First-principles data

With HSEsol, we obtain for A15 IrMo3 a density of states within about 0.4 eV of the Fermi level of 0.867 states/eV per atom.

With GGA-PBEsol, we obtain for Ru at the Mo position (Ru_Mo) in MoN (P3m1, no. 156) (1/18 substitution) a density of states within about 0.4 eV of the Fermi level of 0.500 states/eV per atom.

With HSE06, we obtain for a neutral missing Mo atom (v_Mo) (site 1 of 2) in Mo2WZrS8 (P3m1, no. 156) (36-atom host supercell) (remark: doubtful: the cells may differ in a second way, such as a distortion that only some of them made, so their differences needn't come from the stated change) a density of states within about 0.4 eV of the Fermi level of 0.093 states/eV per atom.

Calculations on Ge at the C position (Ge_C) (4-fold site) in Al2Zr2Si2C5 (R-3m, no. 166) (1/15 substitution) with GGA-PBEsol yield a density of states within about 0.4 eV of the Fermi level of 0.211 states/eV per atom.

With LDA, we obtain for Na2TcI6 (R-3) a density of states within about 0.4 eV of the Fermi level of 0.835 states/eV per atom.

With r2SCAN+rVV10, we obtain for NiCu4 (I4/m, no. 87) a density of states within about 0.4 eV of the Fermi level of 0.467 states/eV per atom.

With BEEF-vdW, we obtain for Mo at the Fe position (Mo_Fe) (site 2 of 5) in Ni3Fe5 (R3m, no. 160) (Mo doping level: 20%) a density of states within about 0.4 eV of the Fermi level of 1.147 states/eV per atom, a spin polarisation near the Fermi level of -49.25 %, a net spin moment of the cell of 11.79 μB and a largest spin moment on one atom of 2.661 μB.

With r2SCAN+rVV10, we obtain for a neutral Mo-on-Ti antisite defect (Mo_Ti) in Mo7Ti (R-3m, no. 166) (32-atom host supercell) a density of states within about 0.4 eV of the Fermi level of 0.495 states/eV per atom.

Calculations on In4Nb3Hf5 (Cm, no. 8) with OFR2 (remark: doubtful: the average over energy may be far from the value at the Fermi level itself, and can even change the other way) yield a density of states within about 0.4 eV of the Fermi level of 0.804 states/eV per atom.

Calculations on Ag substituting for Nb in δ′-NbN (P63/mmc) (1 in 18) with r2SCAN+SOC yield a density of states within about 0.4 eV of the Fermi level of 0.242 states/eV per atom.

Calculations on neutral interstitial Sc (Sc_i) in InCuSc (P63/mmc, no. 194) (36-atom host supercell) with r²SCAN yield a density of states within about 0.4 eV of the Fermi level of 0.622 states/eV per atom.

Calculations on Zn at the Ga position (Zn_Ga) (next to 5 Ga) in Ga6CoBa (P4/mmm, no. 123) (Zn doping level: 4.17%) with r2SCAN+rVV10 yield a density of states within about 0.4 eV of the Fermi level of 0.498 states/eV per atom.